[r2SCAN+rVV10] Sn₃Ca₉Li₂O₄ (021) surface (Cmmm): specific surface energy = 1.0 J/m2
[r2SCAN] GaFe (102) surface (Pnma): WF = 4.4 eV
[HSE06] Nb₂Ti₂Ba₃O₁₂ (Pn-3m): average volume per atom = 13 Å^3/atom
[r2SCAN] NbSiP (Pnma): heat of formation = -0.7 eV per atom
[r2SCAN+U] CoCa₃As₄O₁₄ (C2): crystal density = 3.89 g/cc, formation energy with respect to competing phases = 16 meV atom⁻¹
[r2SCAN] LiSi₂BO₆ (I-42d): elastic shear modulus = 56 GPa, tensile modulus = 133 GPa
[r2SCAN] RuRh₆Te₈ (10-10) surface (P-3m1): E_ad (intact H₂, r2SCAN) = -0.54 eV
[r2SCAN+rVV10] PrTlS₂ (R-3m): heat of formation = -1.7 eV per atom
[r2SCAN+rVV10] Mg4CdTe5 (P3m1), (10-10) surface: electron affinity (semilocal DFT) = 3.71 eV, ionisation potential from a semi-local functional = 5.84 eV
[r2SCAN] CaGe₂O₅ (P-1): elastic shear modulus = 65 GPa, tensile modulus = 167 GPa
[r2SCAN] GaCuPt₆ (Fm-3m): net magnetization = 0.0 μB per atom
[r2SCAN] MgCa₄Te₃Se₂ (Immm): total (electronic + ionic) dielectric constant ε_0 for screening of a point charge = 15.6